First-principles data

orthorhombic MnV$_{4}$PtC$_{2}$ [Immm, no. 71] | r2SCAN | bulk modulus B 277 GPa
ytterbium dodecaboride (YbB$_{12}$) [#225], (001) slab, slab thickness = 3.7 Å | HSE06 (remark: doubtful) | workfunction 6.08 eV; vs observed: YbB12 (phase not stated): work function = 4.2 eV (compact sample, effective value at 1900 K, thermionic emission)
Cl$_5$Fr$_2$MoO [#107] | PBEsol | elastic stiffness coefficient c$_{33}$ 18.54 GPa | elastic stiffness coefficient c$_{44}$ 6.93 GPa | maximum local spin moment 0.443 Bohr magnetons | ν$_H$ 0.280 | isotropic aggregate V$_P$ 2.013 km s⁻¹ | S-wave velocity of the polycrystalline material 1.114 km s⁻¹
Rh8CoNi [P2/m] | PBEsol+DMFT | computed band gap 0.00 eV
AuCaLaPd, (110)-oriented film, approx. thickness 10 Å, Cu instead of the outermost Au | r2SCAN | workfunction 2.60 eV
Ca2CoSn8 [P4/mmm] | PBEsol | density of states within about 0.4 eV of the Fermi energy 0.448 states/eV per atom
MgBe2Te3 [Cc], (010) surface, 12.6 Å film | r2SCAN | surface energy σ 0.40 J/m2
Ba$_2$CaO$_6$Te(110) [#225], slab thickness = 8.9 Å | HSE06 | computed smallest direct gap 3.648 eV
Sc3CAs [Cmcm] | r2SCAN+SOC | density of states within about 0.2 eV of the Fermi energy 0.702 states/eV per atom
FeNiPdPt [#119] | r2SCAN | length of lattice vector a 3.858 Å | c lattice constant 7.203 Å
RbNaMg2P2 [P4mm], Sr substituting for Rb, 1 in 8 | PBEsol | substitution energy -0.12 eV
AgBa$_3$S$_6$U [#167], Cd substitutional on Ag, 1 in every 4 substituted | TASK | total magnetic moment per cell 5.003 Bohr magnetons | maximum local spin moment 1.687 Bohr magnetons
silver indium telluride (AgInTe$_2$) [#156], (11$\bar{2}$0) slab, slab thickness = 4.6 Å | PBEsol | surface energy σ 0.21 J/m2
Ag$_7$Al [#2], neutral N interstitial defect, 24-site supercell, μ_Ag at the Ag-rich limit | LDA (remark: doubtful: it includes the strain energy of another functional's geometry) | formation energy 1.13 eV
Sc2PdAg [Fm-3m] | AM05 | density of states within about 0.2 eV of the Fermi energy 0.787 states/eV per atom | average band velocity magnitude at E$_F$ 4.843 10⁵ m/s
C$_7$NH$_3$Se [#1] | PBEsol+D3(BJ) (remark: doubtful: it includes the strain energy of another functional's geometry) | formation enthalpy 0.13 eV atom⁻¹
CuPd$_3$Zn [#63], neutral Pd vacancy (site 2 of 3), 30-atom simulation cell | r2SCAN | mean outward displacement of first-shell atoms from the defect site -0.053 Å | maximum displacement of a host atom from its unrelaxed position 0.126 Å
La$_4$Se$_5$Sr(110) [#139], slab thickness = 12.1 Å | r2SCAN | density of states within about 0.2 eV of the Fermi energy 0.551 states/eV per atom
Ta2ReS5Se [Cm], 2D slab, 1L nanosheet | HSE06+D3(BJ) | computed band gap 0.00 eV
CuNiSc(100) [#63], slab thickness = 5.9 Å | r2SCAN+rVV10 | workfunction 4.07 eV
Al$_5$O$_{36}$Sc$_3$Y$_{16}$ [#1] | MACE-MPA-0+D3(BJ) (machine-learned potential) | S-wave velocity of the polycrystalline material 3.530 km s⁻¹ | Debye temperature from elastic wave velocities 485.6 K
NbO$_8$Ti$_3$ [#8], neutral O vacancy (site 6 of 8), 36-atom simulation cell | r2SCAN | mean outward displacement of first-shell atoms from the defect site 0.188 Å | maximum displacement of a host atom from its unrelaxed position 0.291 Å
NbW3S7Se [Cm], neutral S interstitial, 24-atom cell, from the pure elements | rVV10 (remark: doubtful: the cells may differ in a second way, such as a distortion that only some of them made, so their differences needn't come from the stated change) | formation energy 2.45 eV
S$_2$TeY$_2$ [#71] | MS0 | cell volume per atom 30.6 Å³ per atom
Fe$_7$InN$_2$ [#225], C substitutional on N, 1 in every 8 substituted | HSE06 | total magnetic moment per cell 75.58 Bohr magnetons | maximum local spin moment 3.195 Bohr magnetons
Co$_2$NiPt$_2$ [#38] | PET-OMat-S (machine-learned potential) | cell volume per atom 12.9 Å³ per atom
CoC$_4$N$_2$H$_4$Cl$_2$, P substitutional on C in a sheet, 1 in every 8 substituted | r2SCAN (remark: doubtful: the run may have ended in a false, metastable or unconverged electronic or spin state) | electron affinity (EA) 4.55 eV
AlNY$_3$ [#221], Ge substitutional on Al, 1 in every 7 substituted | WC | density of states within about 0.4 eV of the Fermi energy 0.406 states/eV per atom
AlGa$_7$P$_8$ [#160], neutral Ga vacancy (site 4 of 7), 48-atom supercell, referenced to the pure elements | HSE06 (remark: doubtful: it includes the strain energy of another functional's geometry) | formation energy 5.50 eV
Y2RuNi [Fm-3m], (110) surface, 7.1 Å film | PBEsol (remark: doubtful) | density of states within about 0.2 eV of the Fermi energy 0.680 states/eV per atom
BaNiSb [#198] | PBEsol | density of states within about 0.4 eV of the Fermi energy 0.623 states/eV per atom | Voigt–Reuss–Hill shear modulus 19.66 GPa | VRH Young's modulus 53.05 GPa | elastic stiffness coefficient c$_{11}$ 80.69 GPa | elastic stiffness coefficient c$_{12}$ 47.56 GPa | elastic stiffness coefficient c$_{44}$ 22.05 GPa
As$_5$Hf$_2$PY$_4$ [#8] | r2SCAN | mean interatomic distance between hafnium and its 6 nearest neighbouring atoms 2.729 Å